Computed values

compound & case & functional & remark & result \\
\hline
clean W(110) & reaction MoOF4 → MoOF3* + F* at a full inhibitor layer of butanethiol (bound by BuSH → C4H9S* + ½ H2; 6.1 per nm²), 1.48 nm² cell, gas at 10 Pa & transition-state theory on optB88-vdW//r²SCAN+rVV10 & not checked against measurements; from a constrained structure, not a true saddle; the adsorbed precursor is ionized, so this holds only at about one per cell; the top may be a constrained point on the way into the layer; with estimated vibrations & Arrhenius Ea of the reaction from the adsorbed state at 400 °C 1.99 eV; lg(k/s⁻¹) for the reaction starting from the adsorbed state, 400 °C -2.8 \\
methylated a-SiO2 representing SiOCH, with surface densities of 2.8 nm⁻² for Si-CH3 and 1.4 nm⁻² for OH & reaction O-[C3H9Si]* + Si(OH)(OtBu)3 → O-Si(OtBu)3* + [C3H9Si]OH (Si(OH)(OtBu)3 = tris(tert-butoxy)(hydroxy)silane) at a full inhibitor layer of (dimethylamino)trimethylsilane (bound by SiMe3(NMe2) + H* → SiC3H9* + C2H7N; 0.7 per nm²), 1.45 nm² cell & r²SCAN+rVV10 & not checked against measurements; a higher saddle may lie on the way; from a constrained structure, not a true saddle; one patch of a glass that a learned potential made; the slab may have a lower form & apparent barrier (transition state vs. separated reactants) 2.42 eV; reaction barrier from the adsorbed state 3.35 eV \\
amorphous Al2O3 carrying chemisorbed O-Mo(PhEt)(PhEt·H)* (from Mo(PhEt)2 + O-H*, H added to one PhEt), 7.2 OH per nm² & H2 adsorbed, 2.22 nm² cell & optB88-vdW//r²SCAN+rVV10 & not checked against measurements; one patch of a glass that a learned potential made; the slab has a lower form & adsorption energy for molecular (undissociated) adsorption, negative if favorable -0.08 eV \\
amorphous HfO2 with no terminating surface groups & reaction [C6H6N]* + Ru(tmm)(CO)3 → [C6H6N]Ru(tmm)(CO)2* + CO (Ru(tmm)(CO)3 = tricarbonyl(trimethylenemethane)ruthenium) at a full inhibitor layer of aniline (bound by aniline → C6H6N* + H*; 1.7 per nm²), less one molecule per cell,, 1.19 nm² cell & r²SCAN+rVV10 & an unconfirmed saddle; one patch of a glass that a learned potential made; the reference layer relaxed to a lower form & dTS(Ru–N), reacting atoms 2.92 angstrom; dTS(Ru–C), reacting atoms 2.64 angstrom \\
clean Mo(110) & reaction MoO2Cl2 → MoO2Cl* + Cl* at a full inhibitor layer of iodoethane (bound by EtI → C2H5* + I*; 2.6 per nm²), 1.54 nm² cell, gas at 10 Pa & transition-state theory on optB88-vdW//r²SCAN+rVV10 & not checked against measurements; a higher saddle may lie on the way; from a constrained structure, not a true saddle; the inhibitors move aside, over an unknown barrier; with estimated vibrations & lg(k/s⁻¹) for the reaction starting from the adsorbed state, 400 °C 12.1; log10 of the backward rate constant (s⁻¹) at 400 °C 8.2; log10 of the probability of reaction per gas-surface collision at 400 °C 0.0 \\
amorphous MoO3 with an OH density of 4.1 nm⁻², as a model of native Mo oxide & reaction Hf(MeCp)2Me2 → C14H19Hf* + H* (by C-H scission; Hf(MeCp)2Me2 = dimethylbis(methylcyclopentadienyl)hafnium), 1.46 nm² cell, gas at 10 Pa & transition-state theory on rev-vdW-DF2//r²SCAN+rVV10 & this method missed its lab check on sticking probabilities; a higher saddle may lie on the way; an unconfirmed saddle; an upper limit; one patch of a glass that a learned potential made; with estimated vibrations & lg(k/s⁻¹) for the reaction starting from the adsorbed state, 250 °C -3.1 \\
clean Ru(0001) & reaction Hf(NMe2)4 → Hf(NMe2)3* + NMe2* (Hf(NMe2)4 = tetrakis(dimethylamido)hafnium) at a full inhibitor layer of 1-hexene (bound by BuCHCH2 → C6H11* + ½ H2; 4.4 per nm²), less one molecule per cell,, 1.57 nm² cell, gas at 10 Pa & transition-state theory on optB88-vdW//r²SCAN+rVV10 & not checked against measurements; a structure isn't fully relaxed; from a constrained structure, not a true saddle; the inhibitors move aside, over an unknown barrier; with estimated vibrations & lg(k/s⁻¹) for the reaction starting from the adsorbed state, 250 °C -18.4 \\
bare TiN(100) & (1,3-cyclohexadiene)(p-cymene)ruthenium adsorbed on a full inhibitor layer of bis(dimethylamino)dimethylsilane (bound by SiMe2(NMe2)2 → SiC4H12N* + C2H6N*; 1.1 per nm²), 1.78 nm² cell & rev-vdW-DF2//r²SCAN+rVV10 & not checked against measurements & adsorption energy for molecular (undissociated) adsorption, negative if favorable -0.70 eV \\
bare Ir(111) & tricarbonyl(trimethylenemethane)ruthenium adsorbed on a full inhibitor layer of (dimethylamino)trimethylsilane (bound by SiMe3(NMe2) → SiC5H14N* + ½ H2; 1.9 per nm²), less one molecule per cell,, 1.59 nm² cell, gas at 10 Pa & transition-state theory on rev-vdW-DF2//r²SCAN+rVV10 & not checked against measurements; with estimated vibrations & log10 of the equilibrium fractional coverage by the intact molecule at 250 °C, ignoring reactions -5.3 \\
amorphous Si3N4 with 4.3 NH2 and 4.3 NH per nm² & (cyclopentadienyl)tris(dimethylamido)hafnium adsorbed on a full inhibitor layer of octylphosphonic acid (bound by OctPO3H2 + NH2* → PC8H18O3* + NH3; 4.3 per nm²), less one molecule per cell,, 1.16 nm² cell & r²SCAN+rVV10 & not checked against measurements; one patch of a glass that a learned potential made; the reference layer relaxed to a lower form; the slab has a lower form & adsorption energy for molecular (undissociated) adsorption, negative if favorable -0.73 eV \\
clean Cu(110) & reaction C4H9S* → C4H8 + SH* at a full inhibitor layer of butanethiol (bound by BuSH → C4H9S* + ½ H2; 5.6 per nm²), 1.08 nm² cell & r²SCAN+rVV10 & this method missed its lab check on layers' densities and losses; a surface atom is also pulled from its site; other bonds change too & ΔE_rxn to the adsorbed products 1.04 eV; reaction energy ΔE, products fully separated 1.62 eV; gaseous product desorption energy 0.58 eV \\
amorphous RuO2 film on Ru(0001) bearing 3.8 OH/nm² (model of the native oxide on Ru) & reaction O-H* + RuCp2 → O-Ru(C5H5)* + CpH (RuCp2 = bis(cyclopentadienyl)ruthenium), 1.57 nm² cell, gas at 10 Pa & transition-state theory on r²SCAN+rVV10 & this method missed its lab check on sticking probabilities; one patch of a glass that a learned potential made & Arrhenius Ea of the reaction from the adsorbed state at 250 °C 1.48 eV; log10 A (s⁻¹), reaction from the adsorbed state, 250 °C 13.0; lg(k/s⁻¹) for the reaction starting from the adsorbed state, 250 °C -1.3; log10 of the backward rate constant (s⁻¹) at 250 °C 5.0; log10 of the probability of reaction per gas-surface collision at 250 °C -8.4 \\
bare TaN(100) (cubic, distorted) & reaction Ru(C6H6)(chd) → C12H13Ru* + H* (by C-H scission, on the surface's metal atoms; Ru(C6H6)(chd) = (benzene)(1,3-cyclohexadiene)ruthenium), 1.54 nm² cell & RPBE//r²SCAN+rVV10 & r2SCAN+rVV10 missed its lab check on barriers; a higher saddle may lie on the way; a lower path may exist; a structure isn't fully relaxed; its electronic state is in doubt; the ideal slab's distortion is peculiar to this cell & apparent barrier (transition state vs. separated reactants) 1.06 eV \\
clean NiAl(110) surface & reaction MoOCl4 → MoOCl3* + Cl*, 0.92 nm² cell & r²SCAN+rVV10 & - & atoms-in-molecules (AIM) charge of the reacting Al atom at the transition state 1.84 e; atoms-in-molecules (AIM) charge of the reacting Mo atom at the transition state 1.78 e; atoms-in-molecules (AIM) charge of the reacting Cl atom at the transition state -0.75 e \\
a-Ta2O5:OH (4.7 per nm²) with O-Ru(cymene)(chd·H)* from the O-H* + Ru(cymene)(chd) step & H2 adsorbed, 1.27 nm² cell, gas at 10 Pa & transition-state theory on rev-vdW-DF2//r²SCAN+rVV10 & not checked against measurements; one patch of a glass that a learned potential made; the slab has a lower form & log10 of the equilibrium fractional coverage by the intact molecule at 250 °C, ignoring reactions -8.0 \\
H-passivated Si(100)-2×1 with each dimer atom bonded to one H & reaction Si-H* + Mo(NtBu)2(NMe2)2 → Si-(Mo(NtBu)2(NMe2)2·H)* (Mo(NtBu)2(NMe2)2 = bis(tert-butylimido)bis(dimethylamido)molybdenum), 2.36 nm² cell & HSE06-D3(BJ)//r²SCAN+rVV10 & r2SCAN+rVV10 missed its lab check on barriers & reaction barrier from the adsorbed state 1.07 eV; apparent barrier (transition state vs. separated reactants) 0.23 eV \\